Computed values

| compound | symmetry | system | functional | remark | net spin on all the La atoms [electrons] | net spin on all the O atoms [electrons] | net spin on all the Si atoms [electrons] | net spin on all the Zr atoms [electrons] |
|---|---|---|---|---|---|---|---|---|
| O4 Si1 Zr1 | I4₁/amd | complex formed by a lanthanum atom occupying a zirconium lattice site and an oxygen vacancy defect (LaZr–VO), charge state +2, total spin 1/2, approximate point group C1 | hybrid DFT (HSE06) | the defect's images may have set the spin's place | 0.00 | 1.03 | -0.01 | -0.02 |